Calculated properties

Task: estimate the r2SCAN result for La4SnSb2 [I-42d, tetragonal].
Answer: rigidity modulus 27 GPa and elastic modulus (E) 70 GPa

Q: What does r2SCAN+rVV10 give for cubic Ra(100) on a rhombohedral Ti2O3(01-12) substrate?
A: The W_sep is 0.919 J m⁻², the minimum distance across the interface d_min is 2.62 angstrom and the contact potential across the interface is -0.549 eV.

Q: What does r2SCAN+rVV10 give for Pnma PdSi(111) on P21/m V2O5(001)?
A: The minimum distance across the interface d_min is 1.63 angstrom and the interface dipole is -2.35 eV.

Q: What does r2SCAN+rVV10 with HSE06 band edges give for the rhombohedral Sb(0001)/rhombohedral Sb2TeSe2(0001) interface (remark: this method failed a lab check: a barrier's change between two metals on one substrate)?
A: The hole injection barrier is 0.661 eV.

Q: What does r2SCAN+rVV10 with HSE06 band edges give for the tetragonal Fe2B(001)/tetragonal ZrGeO4(001) interface (remark: this method failed a lab check: a barrier's change between two metals on one substrate)?
A: The electron injection barrier is 1.94 eV and the hole injection barrier is 3.88 eV.

Q: What does r2SCAN+rVV10 with HSE06 band edges give for the orthorhombic KAs(010)/trigonal HfSe2(0001) interface?
A: The valence band step from HfSe2 to KAs is 0.689 eV and the conduction band step from HfSe2 to KAs is 1.04 eV.

Task: estimate the HSE06 with spin-orbit coupling where it matters, at 300 K result for Zn5Se4S [R3m, rhombohedral].
Answer: HSE06 electron DOS mass 0.15 m0

Task: estimate the r2SCAN+rVV10 result for hexagonal ThIr5(11-21) on an orthorhombic Na2PtO2(011) substrate (remark: this method failed a lab check: work of separation).
Answer: W_sep 1.36 J m⁻²

Task: estimate the HSE06+SOC result for Si0.625Ge0.28125Sn0.09375/Si0.65625Ge0.34375 on Si0.75Ge0.25(001).
Answer: conduction band step from Si0.625Ge0.28125Sn0.09375 to Si0.65625Ge0.34375 0.0437 eV, valence band step from Si0.65625Ge0.34375 to Si0.625Ge0.28125Sn0.09375 0.241 eV, calculated band gap of Si0.625Ge0.28125Sn0.09375 0.712 eV and calculated band gap of Si0.65625Ge0.34375 0.996 eV

Task: estimate the r2SCAN+rVV10 with HSE06 band edges result for Fm-3m Pt(100) on R-3m B6O(0001), fit 3 (remark: this method failed a lab check: a barrier's change between two metals on one substrate).
Answer: electron injection barrier 0.924 eV and hole injection barrier 1.88 eV

Task: estimate the r2SCAN+rVV10 with HSE06 band edges result for the cubic Pt(111)/cubic C(110) interface, lattice match 3 (remark: this method failed a lab check: a barrier's change between two metals on one substrate).
Answer: electron injection barrier 4.02 eV and hole injection barrier 1.29 eV
In the lab, Pt on C (diamond) shows a Schottky barrier for holes of 2 eV (film, oxidised surface, B-doped CVD layer).

Task: estimate the r2SCAN+rVV10 result for hexagonal CdS(10-10) on a tetragonal BaTiO3(100) substrate.
Answer: W_sep 0.721 J m⁻², minimum distance across the interface d_min 2.22 angstrom and interface dipole 0.846 eV

Task: estimate the r2SCAN+rVV10 with HSE06 band edges result for the orthorhombic Pt3Ge2(100)/rhombohedral BaNiF6(10-10) interface (remark: this method failed a lab check: a barrier's change between two metals on one substrate).
Answer: electron injection barrier 0.492 eV and hole injection barrier 3.49 eV

Q: What does r2SCAN+rVV10 give for cubic BN(111)B on a monoclinic ZnSiO3(100) substrate?
A: The W_sep is 2.40 J m⁻², the minimum distance across the interface d_min is 1.48 angstrom and the interface dipole is 3.12 eV.

Q: What does r2SCAN+rVV10 with HSE06 band edges give for the cubic InP(111)B/orthorhombic BiF3(100) interface?
A: The valence band step from BiF3 to InP is 3.92 eV.

Q: What does r2SCAN+rVV10 give for cubic Li(100) on a cubic ThGe(100) substrate?
A: The W_sep is 1.26 J m⁻², the minimum distance across the interface d_min is 2.69 angstrom and the contact potential across the interface is -0.805 eV.